When BaIr$_{6}$Ga$_{12}$ intermetallic in #166 is calculated with r2SCAN, the volume per atom is 17.3 Å3/atom.

When O$_{8}$SbSrV$_{2}$ in #12 is calculated with r2SCAN+U, the optical dielectric constant (real part, 633 nm) is 3.9 and the imaginary part of the dielectric function at 633 nm is 0.33.